Simulation summary

crystal & symmetry & functional & result \\
\hline
BeAg2SiTe4 & I-4 & r²SCAN, on the structure from r²SCANh, of the electrons alone, at long wavelengths & refractive index in r2SCAN 2.987; birefringence in r2SCAN 0.035 \\
Ga2FeMn & P4/mmm & r²SCAN+rVV10 & ratio of the second-greatest to the greatest of the three principal plasma energies 0.92; share of sunlight that a flat surface absorbs 48 %; transmittance of daylight through a film 10 nm thick 25 %; plasmonic quality −ε1/ε2 at 633 nm 0.00; reflectance at 633 nm 47 %; contrast of the reflectance between polarisations at 633 nm 5 points \\